When TiCl4 on pristine cubic (bixbyite) In2O3(111) (coverage 0.56 per nm², intact) is calculated with ωB97M-V//r2SCAN+rVV10 (remark: not checked against measurements; partly dissociated, with a bond stretched by over 18%; at best metastable, as a reacted form is lower in r2SCAN+rVV10; a bond of the surface opens), the adsorbate binding energy Eb (more negative = stronger binding) is -2.69 eV.
When the reaction O-[C5H13O2Si]* + Hf(NMe2)4 → O-Hf(NMe2)3* + [C5H13O2Si]NMe2* (Hf(NMe2)4 = tetrakis(dimethylamido)hafnium) at a full inhibitor layer of trimethoxy(propyl)silane (bound by Si(nPr)(OMe)3 + H* → SiC5H13O2* + CH4O; 2.5 per nm²), less one molecule per cell, on amorphous HfO2 with 6.7 OH per nm² (1.19 nm² cell) is calculated with optB88-vdW//r2SCAN+rVV10 (remark: not checked against measurements; from a constrained structure, not a true saddle; one patch of a glass that a learned potential made; the true top may be higher), the transition-state level, with the zero of energy at the separated reactants is 0.33 eV and the activation barrier relative to the adsorbed state is 1.53 eV.